Computed values

crystal & space group & system & theory & calculated bandgap [eV] \\
\hline
(110) intermetallic CaMgYZn surface & F-43m & 5.2 Å thick film & AM05 & 0.0 \\
intermetallic Re$_{2}$WNi$_{12}$ & I4/m & - & HISS+SOC & 0.0 \\
(10-11) intermetallic W$_{4}$Ni$_{9}$ surface & R-3m & 3.9 Å thick film & r2SCAN+rVV10 & 0.0 \\
(110) intermetallic TiIrPdCu surface & F-43m & 4.3 Å thick film & HSE12s & 0.0 \\
Ba$_{4}$PbAt$_{4}$ & - & (001) thin film, ~11 Å thick, indexed on the ordered crystal's axes, outermost At replaced by Cl & WC & 0.7 \\
tantalum boride (Ta$_{3}$B$_{2}$) & - & (101) thin film, roughly 9 Å in thickness, outermost Ta sites occupied by Nb & HISS & 0.0 \\
scandium bismuth oxide (ScBiO$_{3}$) & P2$_{1}$/c & - & HSE06 & 4.0 \\
In3AlP3As & Amm2 & - & LDA & 0.5 \\
intermetallic Ta$_{2}$V$_{6}$Pd & Immm & - & HSE06 & 0.0 \\
Y3NiZn2Al3 & P-62m & (10-10) surface, 12.0 Å film & BLYP & 0.0 \\
CaNiCN & - & (100) thin film, around 9 Å in thickness, indices relative to the ordered structure's axes & r2SCAN & 0.0 \\
Li$_{3}$AsSSe$_{3}$ & Cm & - & HSE06 & 2.6 \\
bismuth gallium oxide (BiGaO$_{3}$) & Pmc2$_{1}$ & - & HISS & 4.2 \\
(110) intermetallic Sc$_{2}$ZnGa surface & Fm-3m & 11.7 Å thick film & WC & 0.0 \\
(101) intermetallic Y$_{5}$PtAu$_{4}$ surface & P4/mmm & 13.9 Å thick film & PBEsol & 0.0 \\
(100) intermetallic LaZn$_{4}$ surface & Cmcm & 12.5 Å thick film & PBEsol & 0.0 \\
intermetallic La$_{2}$Pd$_{6}$In & P-3m1 & - & HSE06 & 0.0 \\
(111) intermetallic PdIn$_{2}$ surface & Fm-3m & 7.3 Å thick film & TM & 0.0 \\
scandium iridium boride (Sc$_{2}$Ir$_{6}$B) & Fm-3m & (111) surface plane, 4.6 Å thick film & PBEsol & 0.0 \\
KLiZnTe2 & C2/m & - & HSE06 & 2.4 \\
ScGeTe & - & (100) thin film, around 10 Å in thickness, indices relative to the ordered structure's axes & HSE06 & 0.0 \\
barium cadmium sulfide (BaCdS$_{2}$) & Pnma & (001) surface plane, 13.8 Å thick film & r2SCAN & 2.5 \\
Sr2Pd2Bi3 & - & (100) film, about 11 Å thick (on the ordered crystal's own axes) & r2SCAN & 0.0 \\
(010) RbCl$_{2}$F surface & Cm & 9.2 Å thick film & LDA & 2.4 \\
MgScNi & - & (001) film, about 8 Å thick (on the ordered crystal's own axes), with Cd for the outermost Mg & LDA & 0.0 \\
intermetallic V$_{3}$WRu$_{2}$ & Cmmm & - & HSEsol & 0.0 \\
(010) MgCd$_{2}$STe$_{2}$ surface & Imm2 & 13.2 Å thick film & HISS & 2.6 \\
ThTlTe$_{2}$Br & P2$_{1}$/m & - & r2SCAN & 1.8 \\
copper lead telluride (Cu$_{2}$PbTe$_{3}$) & Cm & - & AM05 & 0.0 \\
indium aluminum arsenide (In$_{2}$AlAs$_{3}$) & P-3m1 & - & LDA & 0.0 \\
NbCuTe2 & P21/m & (001) surface, 13.8 Å film & HISS & 0.0 \\
SiO$_{2}$ (silicon dioxide) & - & (10-11) thin film, roughly 14 Å in thickness, outermost O sites occupied by S & HISS & 2.9 \\